Calculated properties

crystal & space group & system & functional & remark & result \\
\hline
barium vanadium fluoride BaV₂F₁₂ & P1 & - & r2SCAN+rVV10 & doubtful & hole effective mass m_h* harmonically averaged over directions 7.429 m_e \\
SnZnPSb & I2₁2₁2₁ & In_Sn defect, 1 in 8 & PBEsol & - & substitutional energy -0.09 eV \\
SnZrGe₂Si₄O₁₆ & Cm & - & rigid-ion Morse (force field) & - & volume per atom 9.7 Å³ per atom \\
Pt₂Al₃ intermetallic & P-3m1 & W_Al defect (11-fold site), 1 in 27 & LDA & doubtful: it includes the strain energy of another functional's geometry & substitutional energy 3.49 eV \\
aluminum silicide Al₈Si & I4/mmm & (101)-oriented surface, 10.8 Å film & r2SCAN & doubtful & density of states N(E) averaged over approximately E_F ± 0.2 eV 0.369 states/eV per atom \\
AlPSe₃ & R3 & 2D slab, 1 layer & vdW-DF3-opt2 & - & electron band mass 0.21 m_e \\
MgSn₂ intermetallic & R32 & Mn_Mg defect, 1 in 8 & HSE06 & doubtful & density of states N(E) averaged over approximately E_F ± 0.4 eV 0.382 states/eV per atom \\
lanthanum nickel indium germanide La₃NiIn₃Ge₂ & P-62m & (10-10)-oriented surface, 12.9 Å film & optPBE-vdW & - & vacuum work function 3.07 eV \\
Pd₅AuCu₂ intermetallic & I4/mmm & Cd_Cu defect, 12.5% Cd & HSE06 & - & density of states N(E) averaged over approximately E_F ± 0.4 eV 0.559 states/eV per atom \\
zirconium indium carbide Zr₆InC & R-3 & - & PBEsol & - & softest optical mode frequency at q = 0 (negative if unstable) 75.81 cm^-1 \\
A15 SnV₃ & - & Re_V defect, 1 in 24 & r2SCAN & - & density of states N(E) averaged over approximately E_F ± 0.4 eV 1.147 states/eV per atom \\
La3Co3Sb & P63/m & - & r2SCAN & doubtful & formation enthalpy -0.37 eV atom⁻¹ \\
NaCl-type gallium telluride & - & - & PBEsol & - & density of states N(E) averaged over approximately E_F ± 0.2 eV 0.395 states/eV per atom; average electron speed at the Fermi level 11.55 10⁵ m/s \\
lanthanum yttrium lutetium oxide La₂Y₂Lu₂O₉ & P-3m1 & - & HSE06 & - & lattice constant a 3.720 Å; lattice parameter c 17.75 Å \\
NbRh & P4/mmm & Sb substituting for Rh, 1 in 16 & SOGGA & doubtful: it includes the strain energy of another functional's geometry & substitutional energy -0.09 eV \\
rubidium magnesium iridium chloride RbMgIrCl₆ & P312 & (11-20)-oriented surface, 6.3 Å film & HSEsol+SOC & - & electron affinity 4.86 eV \\
Sr2ZnAl3 & Cm & Ca substituting for Sr (site 2 of 2), 1 in 8 & SevenNet-0 (machine-learned potential) & - & substitutional energy -0.13 eV \\
RuNiCu intermetallic & P3m1 & Ir_Ru defect, 1 in 9 & rev-vdW-DF2 & doubtful: it includes the strain energy of another functional's geometry & substitutional energy -0.39 eV \\
scandium indium carbide Sc₃InC & R-3m & - & HSE06 & doubtful: the average over energy may be far from the value at the Fermi level itself, and can even change the other way & density of states N(E) averaged over approximately E_F ± 0.4 eV 0.116 states/eV per atom \\
Zr₆HfC₂N₅ & Imm2 & B_N defect (site 4 of 5), 1 in 10 & PBEsol & - & density of states N(E) averaged over approximately E_F ± 0.4 eV 0.269 states/eV per atom \\
rocksalt hafnium carbide & Fm-3m & - & r2SCAN & - & density of states N(E) averaged over approximately E_F ± 0.4 eV 0.122 states/eV per atom \\
TiZrGe₂O₈ & P2 & Si_Ge defect (site 1 of 2), 1 in 4 & r2SCAN & - & substitutional energy -3.00 eV \\
yttrium silver sulfide YAgS₂ & P-42₁m & - & r2SCAN & - & formation enthalpy -1.59 eV atom⁻¹ \\
A15 chromium & - & - & AM05 & - & density of states N(E) averaged over approximately E_F ± 0.4 eV 0.849 states/eV per atom \\